Computed values

DFT-PBEsol predicts that Ti2ScKO6 (Amm2, orthorhombic) has a hole effective mass (harmonic mean over directions) of 1.596 m₀.
DFT-PBE predicts that Ta3VO10 (Pm) (on the lattice of Ta3NbO10) (remark: doubtful) has a hole effective mass (harmonic mean over directions) of 2.530 m₀.
vdW-DF predicts that GeSb2SeTe3 (R3m, rhombohedral) (remark: doubtful: the gap is so narrow that the bands may be inverted) has a hole effective mass (harmonic mean over directions) of 0.255 m₀.
DFT-r2SCAN gives rhombohedral KNbO3 (R3m) (+0.5% uniaxial strain along [11-20]) (remark: doubtful) a hole effective mass (harmonic mean over directions) of 1.622 m₀.
DFT (LDA) predicts that HfS2 (Pca21, orthorhombic) has a hole effective mass (harmonic mean over directions) of 0.358 m₀.
DFT-PBE predicts that ScSn2TaO6 (Pmm2) (on the lattice of ScPb2TaO6) has a hole effective mass (harmonic mean over directions) of 0.533 m₀.
DFT-PBE gives Sn3N4 (I-43d, cubic) (remark: doubtful) a hole effective mass (harmonic mean over directions) of 1.069 m₀.
DFT-PBEsol predicts that HfGeSi2O8 (C2, monoclinic) (remark: doubtful) has a hole effective mass (harmonic mean over directions) of 2.886 m₀.